low-density non-crystalline InGaZnO4 (mass density 5.24 g/cm³), Zn atom (bonded to 4 O at 1.89 to 2.22 Å), quenched, defect-free, sample ID 3 | r²SCAN (remark: such values missed their lab check; a learned potential made the glass) | quadrupole coupling C_Q of ⁶⁷Zn: 36.7 MHz | field-gradient asymmetry η: 0.25
a-InGaZnO (In:Ga:Zn = 2:1:1), Zn atom (bonded to 4 O; 3.44 Å from the defect) at an O vacancy holding one H (charge +1; as H on metal; the missing O was bonded to 1 In, 1 Ga and 2 Zn; nearest metals In at 1.9 Å, Zn at 2.0 Å, Zn at 2.1 Å, Ga at 2.2 Å and Ga at 3.6 Å) | LAK on r²SCAN geometries (remark: such values missed their lab check; a learned potential made the glass) | quadrupole coupling C_Q of ⁶⁷Zn: 15.9 MHz
a-InGaZnO (In:Ga:Zn = 1:1:4), Zn atom (bonded to 4 O; to 5 O without the defect; 2.48 Å from the defect) at an O vacancy (charge +2; the missing O was bonded to 1 In and 3 Zn; nearest metals In at 1.6 Å, Zn at 2.5 Å, Zn at 2.5 Å, Zn at 2.7 Å and Ga at 3.0 Å) | HSE06 on r²SCAN geometries (remark: such values missed their lab check; a learned potential made the glass) | quadrupole coupling C_Q of ⁶⁷Zn: 40.4 MHz
amorphous In-Ga-Zn oxide (In:Ga:Zn = 1:3:6), Zn atom (bonded to 4 O; 3.56 Å from the defect) at an O vacancy holding two H (charge +2; as one H on metal and a hydroxyl; the missing O was bonded to 1 In, 1 Ga and 1 Zn; nearest metals Ga at 2.1 Å, Zn at 2.5 Å, In at 2.7 Å, Zn at 3.3 Å and Ga at 3.5 Å) | HSE06 on r²SCAN geometries (remark: such values missed their lab check; a learned potential made the glass) | quadrupole coupling C_Q of ⁶⁷Zn: 22.3 MHz